DFT results

Calculations on the etch step (*O)3Si(OH) + HF(g) + NH3(g) → (*O)3SiF + H2O(g) + NH3(g) (HF replacing OH, with NH3 as the proton's relay) on amorphous SiO2 surface bearing 1.4 free OH groups per square nanometer (at the silicon atom originally bound to oxygen at 1.62, 1.63, 1.65 and 1.66 Å, with the 1.62 Å bond being cleaved, 1.45 nm² slab model) with transition-state theory on RPBE//r2SCAN+rVV10 (remark: r2SCAN+rVV10 missed its lab check on barriers; a lower path may exist; one patch of a glass that a learned potential made; one site of one small amorphous model; the surface is metastable, as it has a lower form) yield a log10 of the rate constant of crossing the barrier in s⁻¹ (from the adsorbed state, 25 °C) of 0.5, a log10 of the rate constant of crossing the barrier in s⁻¹ (from the adsorbed state, 250 °C) of 6.1 and a log10 of the rate constant of crossing the barrier in s⁻¹ (from the adsorbed state, 600 °C) of 9.1.

With PBEsol on r2SCAN geometries, we obtain for one impact of a neutral 25 eV Ar atom on chlorinated m-HfO2(-111) with 2.3 terminal Cl and 6.9 bridging Cl per nm² (incident along the surface normal, impact point 0.1 Å from the centre of the widest gap among the topmost atoms, path 0.14 Å from O at 0.6 Å below the top and 1.89 Å from Hf at 0.1 Å below the top, substrate at 0 K) (remark: not checked against measurements; one trajectory, not a mean) a lasting energy change (of the relaxed slab and whatever left it, at rest, over the untouched slab and the free projectile) of 2.05 eV.

With RPBE on r2SCAN geometries, we obtain for one impact of a neutral 25 eV H atom on Cl-terminated Si(100)-(2×1) (one Cl per dimer atom) (normal incidence, aimed 0.1 Å from the highest Si atom, on a line passing 0.75 Å from an Cl 1.9 Å above the top and 0.10 Å from an Si at the top, slab at 0 K, at the moment of greatest force on the projectile) (remark: not checked against measurements; one trajectory, not a mean) a potential energy (relative to the slab at rest and the projectile far away) of 14.63 eV.